First-principles data

crystal	case	method	remark	isotropic ¹¹⁵In hyperfine coupling [MHz]	principal ¹¹⁵In hyperfine value (smallest in size) [MHz]	principal ¹¹⁵In hyperfine value (middle in size) [MHz]	principal ¹¹⁵In hyperfine value (largest in size) [MHz]
InGaZnO4 (amorphous, low density, 4.75 g/cm³)	In atom (neighbours O at 2.08, 2.15, 2.17, 2.35 and 2.46 Å; nearest metal Ga at 2.96 Å; 2.09 Å from the defect) with the most spin in its sphere at an O vacancy (charge +1; the missing O was bonded to 2 In, 1 Ga and 1 Zn; nearest metals Ga at 2.1 Å, In at 2.1 Å, Zn at 2.6 Å, In at 2.6 Å and Zn at 3.5 Å)	HSE06 on r2SCAN geometries	not checked against measurements; a learned potential made the glass; this method's Ga and In couplings were 30 to 70% too small in two measured radicals; the isotropic part lacks core polarization; this form is never the stable one in HSE06	2232	2183	2186	2327
amorphous In-Ga-Zn oxide (In:Ga:Zn = 3:2:1)	In atom (neighbours O at 2.13, 2.17, 2.23, 2.25, 2.27 and 2.29 Å; nearest metal Ga at 3.16 Å; 5.07 Å from the defect) at an O vacancy (charge +1; the missing O was bonded to 1 In, 2 Ga and 1 Zn; nearest metals In at 2.0 Å, Ga at 2.0 Å, Zn at 2.5 Å, Ga at 2.5 Å and Ga at 3.5 Å)	DFT-r2SCAN	not checked against measurements; a learned potential made the glass; this method's Ga and In couplings were 30 to 70% too small in two measured radicals; the isotropic part lacks core polarization; this form is never the stable one in HSE06	32.2	31.0	31.4	34.2
amorphous indium-gallium oxide (1:2 In:Ga)	In atom (neighbours O at 2.09, 2.12, 2.17, 2.22 and 2.31 Å; nearest metal Ga at 3.18 Å; 4.7 Å from the defect) at an O vacancy (charge +1; the missing O was bonded to 3 Ga; nearest metals Ga at 2.0 Å, Ga at 2.1 Å, Ga at 2.4 Å, Ga at 2.8 Å and Ga at 3.3 Å)	LAK on r2SCAN geometries	not checked against measurements; a learned potential made the glass; the isotropic part lacks core polarization; this form is never the stable one in HSE06	101	99.0	99.0	105
amorphous In-Ga-Zn oxide (In:Ga:Zn = 1:4:1)	In atom (neighbours O at 2.05, 2.10, 2.13, 2.18 and 2.18 Å; nearest metal Zn at 3.05 Å; 4.47 Å from the defect) at an O vacancy (charge +1; the missing O was bonded to 1 In and 2 Ga; nearest metals In at 1.4 Å, Ga at 1.8 Å, Ga at 3.2 Å, Ga at 3.3 Å and Ga at 3.4 Å)	HSE06 on r2SCAN geometries	not checked against measurements; a learned potential made the glass; this method's Ga and In couplings were 30 to 70% too small in two measured radicals; the isotropic part lacks core polarization; this form is never the stable one in HSE06	30.4	27.9	28.2	35.0